Computed values

ZnCd5Se6 [P31m]
functional: LDA (VWN)
remark: doubtful: it includes the strain energy of another functional's geometry
energy of mixing from CdSe and ZnSe in the P63mc structure: 3.434 meV/atom

Zn5CdSe6 [P31m]
functional: PET-OMat-S (machine-learned potential)
energy of mixing from CdSe and ZnSe in the P63mc structure: 4.967 meV/atom